Simulation summary

formula	space group	case	method	result	observed
RbKAgP	P21/m, no. 11	-	hybrid DFT (HSE06)	unit cell dimension a 6.319 angstrom; unit-cell parameter b 6.088 angstrom; unit cell dimension c 6.514 angstrom; ρ 3.610 g/cm^3; average nearest-neighbor distance 2.932 angstrom; average nearest-neighbor distance around P (CN = 2) 2.451 angstrom	-
Sr2CaPd4Sb3	C222, no. 21	Au(Pd) defect (site 2 of 3), 1 of 12 replaced	DFT (r2SCAN)	unit cell dimension a 6.546 angstrom; unit-cell parameter b 6.553 angstrom; unit cell dimension c 11.23 angstrom; average bond length at the dopant site (4 nearest neighbors) 2.774 angstrom; volume change per atom 0.733 %	-
MgAgAs-type TiPtGe	-	Lu(Pt) defect, 12.5% Lu doping	DFT (r2SCAN)	unit cell dimension a 5.958 angstrom	-
La8Ag2Al	C2/m, no. 12	-	DFT (r2SCAN)	unit cell dimension a 18.96 angstrom; unit-cell parameter b 5.292 angstrom; unit cell dimension c 7.533 angstrom; ρ 6.385 g/cm^3; average nearest-neighbor distance 3.101 angstrom; β (conventional cell) 111.3 °	-
MgLa3In12	P4/mmm, no. 123	Ba(La) defect (site 1 of 2), 1 of 6 replaced	DFT (r2SCAN)	unit cell dimension a 4.791 angstrom; unit cell dimension c 18.66 angstrom; average bond length at the dopant site (12 nearest neighbors) 3.445 angstrom; volume change per atom 1.577 %	-
La2Ir2Pt2P3	I-4m2	-	DFT (r2SCAN)	unit cell dimension a 4.109 angstrom; unit cell dimension c 19.52 angstrom	-
ZrAg5	P4/mmm, no. 123	-	DFT (r2SCAN)	unit cell dimension a 2.971 angstrom; unit cell dimension c 12.28 angstrom; ρ 9.658 g/cm^3; average nearest-neighbor distance 2.896 angstrom; smallest interatomic separation 2.875 angstrom	-
K2Cu3Se4O12	P-1, no. 2	F(O) defect (site 5 of 6), 1 of 24 replaced	DFT (r2SCAN)	unit cell dimension a 5.456 angstrom; unit-cell parameter b 7.391 angstrom; unit cell dimension c 8.422 angstrom; mean separation between the doped site and its nearest neighbour (NN) 1.866 angstrom; volume change per atom 3.295 %	-
tetragonal AgInS2	-	Zr(In) defect, 12.5% Zr doping	DFT (r2SCAN)	unit cell dimension a 5.875 angstrom; unit cell dimension c 11.46 angstrom; average bond length at the dopant site (4 nearest neighbors) 2.462 angstrom; volume change per atom 0.417 %	-
Au2Bi3	P63/mmc, no. 194	-	DFT (r2SCAN)	unit cell dimension a 4.838 angstrom; unit cell dimension c 13.54 angstrom	-
B20 PtAl	P213, no. 198	-	DFT (PBEsol)	unit cell dimension a 4.868 angstrom	a = 4.866 Å (FeSi type)
CoSb2-type IrN2	-	Ta(Ir) defect, 1 of 12 replaced	DFT (r2SCAN)	unit cell dimension a 4.861 angstrom; unit-cell parameter b 4.916 angstrom; unit cell dimension c 4.890 angstrom; average bond length at the dopant site (6 nearest neighbors) 2.123 angstrom; volume change per atom 1.190 %	-
TiIrSi	Pnma, no. 62	Au(Ir) defect, 1 of 8 replaced	DFT (r2SCAN)	unit cell dimension a 6.293 angstrom; unit-cell parameter b 3.837 angstrom; unit cell dimension c 7.246 angstrom; average bond length at the dopant site (4 nearest neighbors) 2.478 angstrom; volume change per atom 0.867 %	-
A15 Nb3Bi	-	Sn(Bi) defect, 1 of 8 replaced	DFT (r2SCAN)	unit cell dimension a 5.346 angstrom; average bond length at the dopant site (12 nearest neighbors) 2.963 angstrom; volume change per atom -0.304 %	-
Ruddlesden–Popper Ba3Sn2O7	-	In(Sn) defect, 1 of 4 replaced	DFT (r2SCAN)	unit cell dimension a 4.175 angstrom; unit cell dimension c 21.62 angstrom; average bond length at the dopant site (6 nearest neighbors) 2.144 angstrom; volume change per atom 1.575 %	-
Ca3Mg4Sc	P4/mmm, no. 123	-	DFT (r2SCAN)	unit cell dimension a 3.847 angstrom; unit cell dimension c 15.71 angstrom; ρ 1.874 g/cm^3; average nearest-neighbor distance 3.325 angstrom; smallest interatomic separation 3.171 angstrom	-